* β-gallium sesquioxide in C2/m, #12, Zn_Ga, lowest-energy structure taken separately for each charge: hybrid DFT (HSE06) (remark: the supercell may bias an open shell's anisotropy; its two charges lie on unlike sites or axes; a charge isn't stable at this strain; not checked against measurements) transition level above the valence band top at +2% biaxial strain in the (001) plane (0/-1) 0.835 eV
* the gas-phase ion-pair formation e⁻ + TeCl(OiPr) → Te(OiPr)⁺ + Cl⁻ + e⁻: ωB97M-V//ωB97X-D3(BJ) (remark: not checked against measurements) thermochemical threshold energy at 0 K 7.21 eV
* gaseous sulfur dioxide (SO2), S atom (bonded to 2 O), isolated molecule: RPBE ΔSCF on r2SCAN+rVV10 geometries core-level S 2p3/2 binding energy (from the vacuum level, calibrated to one measured line) 174.44 eV, core-level S 2p3/2 binding-energy shift (relative to S bonded to 2 H in gaseous H2S) 4.24 eV
* HfSiO4 glass, reaction Hf-O + NH3 → Hf-NH2 + H-O of one molecule with one Hf-O bond, at one representative 2.07 Å Hf–O bond, attacked Hf coordinated by 6 O, leaving O by 1 Si and 2 Hf at 100° and 141° to that bond: rev-vdW-DF2 on r2SCAN+rVV10 geometries (remark: not checked against measurements; a learned potential made the glass; the search is unsure in glasses with a metal) energy of the molecule beside the bond before it reacts (relative to the free gas and the empty glass) -0.24 eV
* reaction MoO(EtCp)* → MoO* + (EtCp)* on Mo(110): optB88-vdW//rev-vdW-DF2 (remark: the same calculation in rev-vdW-DF2 missed its lab check; the saddle has no imaginary mode on a rigid slab) activation barrier from the adsorbed reactant 0.88 eV
* gas-phase reaction Nb(NH2)5 → Nb(NH2)4 + NH2: a collision-limit estimate on PBE0-D3(BJ) (remark: not checked against measurements) log10 of an upper bound on the high-pressure rate constant in s⁻¹ (200 °C) -10.3, log10 of an upper bound on the high-pressure rate constant in s⁻¹ (300 °C) -5.4, log10 of an upper bound on the high-pressure rate constant in s⁻¹ (400 °C) -1.9
* gas-phase reaction of NbCl5 with Al(N(CH3)2)3 giving Nb(N(CH3)2)Cl4 and Al(N(CH3)2)2Cl by ligand exchange: ωB97X-D3(BJ) Nb-N distance (new bond in the first product) 1.88 Å, Nb-N Mayer bond order (new bond in the first product) 1.28, Hirshfeld charge on the Nb in the first product 0.76 e, Al-Cl distance (new bond in the second product) 2.10 Å, Al-Cl Mayer bond order (new bond in the second product) 1.13, Hirshfeld charge on the Al in the second product 0.57 e
* β-Si3N4 in P63/m, vacancy of N next to a vacancy of Si, on the N site with 3 Si neighbours at a mean 1.74 Å, net spin 1 μB at charge 0 and 0 μB at charge -1, in a metastable form at charge 0: HISS (remark: such values missed their lab check) relaxation energy (charge 0, from the geometry of charge -1) 0.95 eV, Huang Rhys factor (charge 0, from the geometry of charge -1) 11, effective phonon energy (charge 0, along the 0/-1 configuration coordinate) 79 meV, relaxation energy (charge -1, from the geometry of charge 0) 0.99 eV, Huang Rhys factor (charge -1, from the geometry of charge 0) 11, effective phonon energy (charge -1, along the 0/-1 configuration coordinate) 87 meV